| Formula | Space group | System | Functional | Calculated largest energy gap near the Fermi level [eV] | Calculated gap between the highest occupied and lowest unoccupied levels [eV] |
|---|---|---|---|---|---|
| Mg7 S6 Se1 | Imm2 | $\mathrm{Sb_{S}}$ defect (site 2 of 3), 8.33% Sb doping | PBEsol0 | 1.635 | 0.000 |
| Sc2InN3 | P-3m1 | Ge substituting for In, under +3% of biaxial strain in the (0001) plane ({111} on the underlying cubic axes), 1 in 4 | HSE06 | 1.591 | 0.000 |
| ordered Ge$_{1.5}$Si$_{1.5}$N$_{4}$ | Pm | $\mathrm{S_{N}}$ defect (site 6 of 8), 1 out of 16 | LDA | 2.235 | 0.000 |
| Ge1 Sb2 Se4 | - | neutral $\mathrm{V_{Sb}}$ defect (site 2 of 2) in a sheet, 28-atom simulation cell | vdW-DF-C09 | 0.605 | 0.000 |